Task: estimate the r2SCAN+rVV10 result for the Hg_Al defect in Ag2AlF6K (R-3) (1 of 4 replaced).
Answer: substitution energy E_sub 10.1 eV

Q: What does PET-MAD-S 1.6 (machine-learned potential) give for Pb substituting for In (site 2 of 4) in In4Au3SnBi (P3m1) (1 in 16)?
A: The substitution energy E_sub is 0.3 eV.

Task: estimate the HSE result for the Pd_Si defect in SiTa2 (I4/mcm) (1 of 8 replaced).
Answer: substitution energy E_sub 1.3 eV

Task: estimate the r²SCAN result for the Zn_Cu defect in CuLaO3 (R-3c) (1 of 8 replaced) (remark: doubtful).
Answer: substitution energy E_sub -1.1 eV

Task: estimate the HSE result for the As_S defect (site 3 of 4) in Pb7S8Sn (P4/mmm) (1 of 16 replaced) (remark: doubtful).
Answer: substitution energy E_sub 1.8 eV

Q: What does r²SCAN give for Rb substituting for K in KNaC2 (Pnma) (1 in 8)?
A: The substitution energy E_sub is 0.1 eV.

Q: What does GGA-PBEsol give for the Si_Ga defect (site 3 of 4) in As5Ga4In4P3 (P3m1) (1 of 12 replaced) (remark: doubtful)?
A: The substitution energy E_sub is 1.2 eV.

Q: What does GGA-PBEsol give for Nb substituting for Ta in TaCo2Cu (Fm-3m) (1 in 8)?
A: The substitution energy E_sub is 0.2 eV.